First-principles data

1. Y3Pd4 (R-3, No. 148), neutral palladium vacancy defect (site 1 of 3), 28 atoms per supercell: DFT-r2SCAN mean density of states in a window of roughly ±0.4 eV centred on EF 0.543 states/eV per atom
2. ZnSiCS, atomically thin sheet: PBE+D3(BJ) mean density of states in a window of roughly ±0.4 eV centred on EF 0.211 states/eV per atom
3. TiVFe2 (P4/mmm, No. 123), substitutional scandium impurity at the titanium site, doped with 25% scandium and biaxially strained by +1% in the (001) plane: DFT-r2SCAN (remark: doubtful) mean density of states in a window of roughly ±0.4 eV centred on EF 0.647 states/eV per atom, near-EF spin polarization 28.76 %, M_tot per cell 3.081 μB, largest local spin magnetic moment μ_spin 1.440 μB
4. Si3CGe2 (I-4m2, No. 119), neutral silicon antisite on the germanium site, 30 atoms per supercell: DFT-PBEsol mean density of states in a window of roughly ±0.4 eV centred on EF 0.079 states/eV per atom
5. IrAgSi2 (Pmn21, No. 31), substitutional cobalt impurity at the iridium site, dopant: Co, 12.5%: r²SCAN+SOC mean density of states in a window of roughly ±0.4 eV centred on EF 0.341 states/eV per atom
6. V2Mo8Ge3Si3 (C2, No. 5), neutral germanium antisite on the silicon site (next to 2 Ge and 8 Mo), 32 atoms per supercell: r²SCAN+rVV10 mean density of states in a window of roughly ±0.4 eV centred on EF 0.575 states/eV per atom
7. WRuO4 (P-421m, No. 113), neutral tungsten vacancy defect, 24 atoms per supercell: DFT-PBEsol mean density of states in a window of roughly ±0.4 eV centred on EF 0.336 states/eV per atom
8. WGeSi (I4mm), neutral Si-on-Ge antisite, 27-atom cell: AM05 mean density of states in a window of roughly ±0.4 eV centred on EF 0.187 states/eV per atom
9. B2 CoAl (Pm-3m), Sn substituting for Al, 1 in 16: LAK (remark: doubtful) mean density of states in a window of roughly ±0.4 eV centred on EF 0.411 states/eV per atom
10. FeCr2O4 (Fd-3m, No. 227), neutral iron antisite on the chromium site, 28 atoms per supercell: DFT-PBE (remark: doubtful) mean density of states in a window of roughly ±0.4 eV centred on EF 0.498 states/eV per atom, near-EF spin polarization 49.99 %
11. CoNiSi4 (P4/mmm, No. 123): DFT (LDA) mean density of states in a window of roughly ±0.4 eV centred on EF 0.206 states/eV per atom
12. YLaSb2Te2 (P4mm, No. 99), neutral tellurium self-interstitial, 24 atoms per supercell: DFT-PBEsol (remark: doubtful) mean density of states in a window of roughly ±0.4 eV centred on EF 0.277 states/eV per atom
13. FeCoPdNi (Pmmm), Ag substituting for Fe, 25% Ag: MS2 mean density of states in a window of roughly ±0.4 eV centred on EF 0.602 states/eV per atom, near-EF spin polarization -52.65 %, M_tot per cell 21.36 μB, largest local spin magnetic moment μ_spin 3.185 μB
14. NiCuSi (F-43m, No. 216), substitutional silver impurity at the copper site, site fraction 1/8: DFT-PBEsol mean density of states in a window of roughly ±0.4 eV centred on EF 0.476 states/eV per atom
15. GaAlNP (Pm, No. 6): DFT (LDA) mean density of states in a window of roughly ±0.4 eV centred on EF 0.071 states/eV per atom
16. TaSi3C4 (P3m1), neutral Ta vacancy, 32-atom cell: DFT-r2SCAN (remark: doubtful) mean density of states in a window of roughly ±0.4 eV centred on EF 0.147 states/eV per atom
17. ZrTi2H3 (Ama2, No. 40): rSCAN mean density of states in a window of roughly ±0.4 eV centred on EF 0.576 states/eV per atom
18. HfZrTa2O8 (Pm), neutral Ta vacancy (site 1 of 2), 24-atom cell: DFT-PBEsol mean density of states in a window of roughly ±0.4 eV centred on EF 0.321 states/eV per atom
19. IrPt3Si4 (Pm, No. 6): DFT-r2SCAN mean density of states in a window of roughly ±0.4 eV centred on EF 0.215 states/eV per atom
20. A15 Nb3Ir, neutral iridium vacancy defect, 32 atoms per supercell: DFT-PBE mean density of states in a window of roughly ±0.4 eV centred on EF 0.860 states/eV per atom
21. NbWS2Te2, atomically thin sheet: PBEsol+SOC (remark: doubtful) mean density of states in a window of roughly ±0.4 eV centred on EF 0.503 states/eV per atom
22. HfZrN2 (P4/mmm, No. 123), substitutional tungsten impurity at the zirconium site, -0.8% biaxial strain in the (001) plane, 1/8 doping: DFT (LDA) (remark: doubtful) mean density of states in a window of roughly ±0.4 eV centred on EF 0.307 states/eV per atom
23. A15 Ti3Au, substitutional silver impurity at the gold site, site fraction 1/8: DFT-r2SCAN mean density of states in a window of roughly ±0.4 eV centred on EF 1.021 states/eV per atom
24. GeSi9C2 (P3m1, No. 156): DFT-r2SCAN mean density of states in a window of roughly ±0.4 eV centred on EF 0.071 states/eV per atom
25. NbMoN2 (Pmm2, No. 25): DFT-PBE mean density of states in a window of roughly ±0.4 eV centred on EF 0.404 states/eV per atom
26. Ti4InAlC2 (P-6m2, No. 187), substitutional silicon impurity at the aluminum site, site fraction 1/4: DFT (LDA) mean density of states in a window of roughly ±0.4 eV centred on EF 0.355 states/eV per atom
27. Ga3AsSb2 (P3m1, No. 156), substitutional sulfur impurity at the antimony site (site 2 of 2), site fraction 1/8: DFT-PBE mean density of states in a window of roughly ±0.4 eV centred on EF 0.123 states/eV per atom
28. Ga3Al3N5P (P3m1, No. 156), neutral gallium vacancy defect (site 1 of 3), 36 atoms per supercell: DFT-PBEsol mean density of states in a window of roughly ±0.4 eV centred on EF 0.223 states/eV per atom
29. Zr4Al3 (Cmmm), neutral Al-on-Zr antisite (8-fold site), 28-atom cell: DFT (LDA) mean density of states in a window of roughly ±0.4 eV centred on EF 0.609 states/eV per atom
30. Hf2Nb2C2PN (I4/mmm, No. 139), substitutional oxygen impurity at the nitrogen site, site fraction 1/4: DFT-PBE mean density of states in a window of roughly ±0.4 eV centred on EF 0.397 states/eV per atom
31. ZrSnS2Se2 (P2/m, No. 10), substitutional phosphorus impurity at the selenium site, site fraction 1/8: r²SCAN+D3(BJ) (remark: doubtful) mean density of states in a window of roughly ±0.4 eV centred on EF 0.195 states/eV per atom
32. NiAs-type NiSb (11-20) surface, slab thickness = 3.9 Å: DFT-PBEsol mean density of states in a window of roughly ±0.4 eV centred on EF 0.503 states/eV per atom